DFT results

ωB97X-D3(BJ) predicts that the gas-phase oxidative addition Mo(CH2CHCHCH2)2 + SiH4 → MoH(CH2CHCHCH2)2(SiH3) (remark: the bond is only partly broken in the product) has a reaction entropy at 298 K and 1 bar of -174.5 J/(mol K) and a zero-point contribution to the reaction enthalpy of 16.3 kJ/mol. PBEsol gives the band of the N-H stretch of weakly hydrogen-bonded NH bonded to three Al (the higher in wavenumber of 2 such; one mode per cell) at the reacting site after the step O-H* + MoO2Cl2 → O-MoO2Cl* + HCl on OH/H-terminated AlN(10-10) (one OH on each surface Al, one H on each surface N) (cell area 0.9 nm²) (remark: the product may have lower forms) a mean length of the stretching bonds of 1.038 Å. LAK on r2SCAN geometries predicts that rutile GeO2 (P42/mnm) doped with Cl on 2.08% of the O sites (1.5×10²¹ cm⁻³) (non-SOC calculation, ordered array of neutral impurities, host at its undoped r2SCAN lattice constants) (remark: the same calculation in HSE06 missed its lab check) has a rise of the absorption edge (undoped host with as many electrons in rigid bands) of 1.502 eV, an optical effective mass (undoped host with as many electrons in rigid bands) of 0.490 m_e and a unscreened plasma energy (undoped host with as many electrons in rigid bands) of 2.05 eV. DD-PBE0 on HSE06 geometries gives a substitutional sulfur atom (S(Si)) in c-Si (charge +1, spin 1/2, about Td symmetry, nucleus: Si with 4 Si at 2.36 Å, 6.59 Å from the atom with the most spin, mean of 12 alike) (remark: the isotropic part lacks core polarization) an isotropic ²⁹Si hyperfine coupling a of -3.43 MHz and an axial ²⁹Si hyperfine coupling b (A∥ = a + 2b) of 0.01 MHz. LAK on r2SCAN geometries predicts that an O atom (bonded to 2 In and 2 Ga; 2.72 Å from the defect) at an O vacancy holding one H (charge -1; as H on metal; the missing O was bonded to 2 In, 1 Ga and 1 Zn; nearest metals Zn at 1.8 Å, Ga at 2.0 Å, In at 2.2 Å, In at 2.6 Å and In at 3.3 Å) in amorphous mixed oxide of indium, gallium and zinc in the atomic proportions 3:2:1 (remark: such values missed their lab check; a learned potential made the glass; it may ionize in a larger cell; metals trap two of the electrons, and in HSE06 such forms are almost never as stable as charge +1; includes a lasting rearrangement of the glass) has a quadrupole coupling C_Q of ¹⁷O of -2.85 MHz. HSE06 ΔSCF on r2SCAN+rVV10 geometries gives an N atom (in C6H18N3Ti; bonded to 2 C and Ti; one of 3 alike) of the adsorbed product of the step O-H* + Ti(NMe2)4 → O-Ti(NMe2)3* + HNMe2 on Si0.5Ge0.5(100) with OH and H coadsorbed at the Si and Ge sites, respectively, of every dimer, on alternate sides of the row (adsorbed at an areal density of 0.82/nm²) (remark: not checked against measurements; one random arrangement of the alloy; the product may have lower forms) a core-level N 1s binding-energy shift (relative to N bonded to 2 C and Ti in gaseous Ti(NMe2)4) of -0.48 eV. r2SCAN+rVV10//rev-vdW-DF2 gives CH3I on a ScSi(010) surface terminated by both Sc and Si atoms (indexed with c < a < b) (remark: the same calculation in rev-vdW-DF2 missed its lab check on binding energies) a harmonic free energy of adsorption at 10 Pa (200 °C) of 0.15 eV, a harmonic free energy of adsorption at 10 Pa (300 °C) of 0.37 eV and a harmonic free energy of adsorption at 10 Pa (400 °C) of 0.58 eV. HSE06 ΔSCF on r2SCAN+rVV10 geometries predicts that an N atom (in C10H31N5Ta; bonded to 2 C and Ta; one of 4 alike) of reacted Ta(NMe2)5 (turned into C10H31N5Ta (with H from the slab, on O)) on hydroxylated anatase TiO2 (001) facet with 4.7 singly coordinated OH groups per nm² (adsorbed at an areal density of 0.78/nm²) (remark: its lab check passed, but had no case like this; the real surface's full reconstruction is left out; other products may be lower) has a core-level N 1s binding energy (from the vacuum level of the adsorbate-free surface, calibrated to one measured line) of 402.90 eV. DD-r2SCAN predicts that nickel at an interstitial site (Ni(i)) in monoclinic HfO2 (net spin moment: 0 μB for charge 0, 1 μB for charge -1) (remark: a lower electronic state was found; one charge is never the lowest (negative U); from an extrapolated curve; such values missed their lab check) has a relaxation energy (charge -1, from the geometry of charge 0) of 0.98 eV and a Huang Rhys factor (charge -1, from the geometry of charge 0) of 25. PBE0-D3(BJ)//ωB97X-D3(BJ) predicts that the vapor-phase silylation Pt(CH3)2(1,5-cod) + SiH2Cl2 → Pt(SiHCl2)(CH3)(1,5-cod) + CH4 (cod: 1,5-cyclooctadiene) (remark: not checked against measurements) has a reaction enthalpy at 298 K of -130.9 kJ/mol. HISS gives a Ge vacancy near the interface of HfO2/SiO2 on Si0.5Ge0.5(001) strained to Si (1.7 Å into the Si0.5Ge0.5 from interface 1, the upper (001) face of Si0.5Ge0.5 against SiO2, at a site bonded to 4 Si) (remark: one site in one model; includes a wider rearrangement of the stack; the same calculation in HSE06 missed its lab check) a transition level above valence band of Si0.5Ge0.5 (0/-1) of 0.42 eV. r2SCAN+rVV10 predicts that one Br atom on free-standing monolayer 1H-MoS2 with O in place of one S of the upper face (remark: barely checked against measurements) has a binding energy (at its deepest site, against the free atom, positive if bound) of 0.71 eV, an energy relative to ½ Br2 (at its deepest site) of 0.44 eV and an energy relative to an adatom on the pristine sheet (at its deepest site) of 0.00 eV. ωB97M-V/SMD//B3LYP-D4 predicts that intermediate II of the aqueous-phase cleavage of Si–N in Si(NHSiH3)(NH2)2–NH2 (silicon nitride cluster) by H3PO4 together with H3O⁺ (3 further explicit waters, etchant at 1 mol/L, its parts already together, associative path; at this point: adduct) has a Si-N Wiberg bond order (bond to the leaving group) of 0.45, an intrinsic atomic orbital charge on the central Si of 1.73 e, an intrinsic atomic orbital charge on the leaving N of -0.75 e and a Si-O Wiberg bond order (new bond) of 0.60. optB88-vdW//rev-vdW-DF2 gives Ru(hfac)2(CO)2 adsorbed on Ru(0001) precovered with 15.7 Zn per nm² (1.59 nm² cell, hfac: hexafluoroacetylacetonate) (remark: the same calculation in rev-vdW-DF2 missed its lab check on clean surfaces; the clean surface was searched harder than the layer; it binds differently on the clean surface) a change in adsorption energy from the clean surface (positive if weaker) of 2.82 eV. rev-vdW-DF2 gives the reaction Hf(NH3)Cp2Cl2* → Hf(NH2)Cp2Cl2* + H* on Hf/N-terminated HfN(100) (remark: this method puts whole depositions too far uphill; an adsorbate's ring lies on the surface, and has nearly left its metal) a reaction energy (each species adsorbed separately) of -2.16 eV. HSE06 on r2SCAN geometries gives the nearest metal to an H on metal at an O vacancy holding one H (charge -1; with two electrons trapped on metals) in In2O3 in the amorphous phase (remark: such values missed their lab check, which had only other elements; a learned potential made the glass; most sites may ionize in a larger cell; some sites aren't minima in HSE06; some sites include a lasting rearrangement of the glass; most sites are probably less stable than at charge +1) a size of the quadrupole coupling C_Q of ¹¹⁵In (mean over 9 sites where that is In) of 299 MHz, a size of the quadrupole coupling C_Q of ¹¹⁵In (lowest of 9 sites where that is In) of 147 MHz, a size of the quadrupole coupling C_Q of ¹¹⁵In (highest of 9 sites where that is In) of 462 MHz, a scatter (1σ) of the size of the quadrupole coupling C_Q of ¹¹⁵In (over 9 sites where that is In) of 104 MHz, a size of the quadrupole coupling C_Q of ¹¹⁵In (mean over the 4 sites where it's bonded to 4 O and 1 H) of 323 MHz and a size of the quadrupole coupling C_Q of ¹¹⁵In (mean over the 4 sites where it's bonded to 5 O and 1 H) of 296 MHz. r2SCAN gives a Zn atom (bonded to 5 O at 1.94 to 2.41 Å) in amorphous mixed oxide of indium, gallium and zinc in the atomic proportions 4:1:1 (pristine structure from quench run 5) (remark: such values missed their lab check; a learned potential made the glass) a quadrupole coupling C_Q of ⁶⁷Zn of -13.6 MHz and a field-gradient asymmetry η of 0.87. r2SCAN+rVV10 predicts that the reaction Si-CH3 + H2S → Si-SH + CH4 of one molecule with one Si-CH3 bond in OSG network (SiCOH) of composition Si22C22O33H66 with as many CH3 groups as silicon atoms (single typical site: bond length 1.85 Å, Si under attack with 3 O and 1 C neighbors, departing C with 3 H and 1 Si neighbors and angles to the bond of 110°, 111° and 112°) (remark: this method missed its lab check on reaction energies; the glass is a bond-switching model) has a free energy of reaction (each gas at 1 bar, with the by-product removed to the gas, 25 °C) of -0.61 eV, a free energy of reaction (each gas at 1 bar, with the by-product removed to the gas, 400 °C) of -0.56 eV and a free energy of reaction (each gas at 1 bar, with the by-product removed to the gas, 900 °C) of -0.49 eV. optB88-vdW//rev-vdW-DF2 gives (MeCp)ad → cyclo[C(CH2)CHCHCHCH]ad + Had on Ir(100) (remark: not checked against measurements) a reaction energy (each species adsorbed separately) of -0.39 eV. r2SCAN predicts that As on Ga's site near the interface of Al2O3 on cation-terminated In0.5Ga0.5As(001) (9.3 Å into the In0.5Ga0.5As from interface 2, the lower cation-terminated (001) face of In0.5Ga0.5As against Al2O3, at a site bonded to 4 As) (remark: one site in one model; the same calculation in HSE06 missed its lab check) has an effective correlation energy U (charge +1) of 0.33 eV and an effective correlation energy U (charge 0) of 0.86 eV. HSE06 at r2SCAN's lattice predicts that a defect pair of gallium on the arsenic site and a nitrogen substitutional on arsenic (Ga(As)–N(As)) in ZB AsGa (Cs-symmetric defect, net charge -1) (remark: the cell may be too small) has a mean distance from N to 4 Ga neighbours (for the defect's N, 64-site cell, one k-point) of 2.062 Å. HSE06 ΔSCF on r2SCAN geometries predicts that a defect pair of a sodium substitutional on calcium and a fluorine vacancy (Na(Ca)–V(F)) in cubic CaF2 (charge 0, atom: F with 1 Na at 2.28 Å and 3 Ca at 2.30 Å, 2.3 Å from the defect) (remark: such values missed their lab check, which had only other elements) has a core-level F 1s binding-energy shift (relative to the perfect crystal) of -0.42 eV. HSE06 on r2SCAN geometries predicts that the recoil ejection of Cl from the surface of rearranged form of bare β-Ga2O3(010), then modified (O replaced by 2 Cl: 2.9 per nm²) (kick along the outward normal to the Cl atom, which has 1 Cl-Ga bond to the surface and is outermost, 1.37 nm² cell at 0 K) (remark: not checked against measurements) has a frozen-atom removal energy (to take neutral Cl far away with every atom frozen) of 4.05 eV. LAK with a full core hole on r2SCAN geometries predicts that an O atom (neighbours Zn at 1.97 Å (which has 4 O), Zn at 2.01 Å (5 O), Zn at 2.01 Å (4 O), In at 2.21 Å (5 O)) in a-InZnO (In:Zn = 1:5) (pristine structure from quench run 4, 1 eV line broadening, absolute energy scale set by the measured peak of ZnO) (remark: such values missed their lab check; a learned potential made the glass) has an onset of the O K-edge absorption (where the cross-section reaches 0.25 Mb) of 531.63 eV, a centroid of the O K-edge absorption (over 528 to 548 eV) of 538.56 eV, a peak energy of the O K-edge absorption (1st of 4 peaks) of 533.0 eV, a peak energy of the O K-edge absorption (2nd of 4 peaks) of 535.2 eV, a peak energy of the O K-edge absorption (3rd of 4 peaks) of 538.4 eV and a peak energy of the O K-edge absorption (4th of 4 peaks) of 542.4 eV.